Calculated properties

crystal, symmetry, functional, remark, energy relative to the composition-weighted average of Ti2Au3 and Ti2Ag3 in their I4/mmm forms [meV/atom]
Au3Ag3Ti4, "Cmmm, no. 65", PBEsol, doubtful: the cell and its end members may not have kept one structure, -23.40